Computed values

* scandium aluminum fluoride ScAlF6 in Fm-3m, no. 225: HSE06 (remark: doubtful) electron band mass 6.31 m_e
* In3BP2As2 in Amm2, no. 38: PET-MAD-S 1.6 (machine-learned potential) atomic volume 23 Å³ per atom
* BaZn2SiSn in I4mm, no. 107, lattice fixed to that of BaZn2AlSn: PBEsol density of states within about 0.2 eV of the Fermi energy 0.267 states/eV per atom, direction-averaged ωp 3.526 eV, ħω_p,ab 3.909 eV, intraband plasma frequency ωp (E ∥ c) 2.595 eV, direction-averaged ρλ 30.46 10⁻¹⁶ Ω m², resistivity–mean free path product in the basal plane 25.61 10⁻¹⁶ Ω m²
* intermetallic TaNiCo4 in F-43m, no. 216: MACE-MPA-0 (machine-learned potential) Poisson's ratio from the Hill-averaged bulk and shear moduli 0.335, longitudinal sound velocity vl (polycrystalline) 5.889 km s⁻¹, transverse wave speed cT in a polycrystalline solid 2.932 km s⁻¹, Debye characteristic temperature from elastic data 427.0 K
* CrB-type YCo: r²SCAN+rVV10 density of states within about 0.2 eV of the Fermi energy 0.966 states/eV per atom, mean carrier speed at the Fermi energy 1.810 10⁵ m/s
* intermetallic Sr2AgAu3Al6 in P-6m2, no. 187: PBEsol atomic volume 20 Å³ per atom
* stannite-type Cu2CdSnTe4: GW (G₀W₀@r²SCAN) theoretical Eg^dir 0.287 eV
* Ga3NAs2 in P3m1, no. 156, biaxial ε∥ = +2.4%, (10-10) plane: HSEsol density of states within about 0.2 eV of the Fermi energy 0.060 states/eV per atom, strain energy 11.11 meV atom⁻¹, mean in-plane stress σ∥ (positive = tensile) 3.946 GPa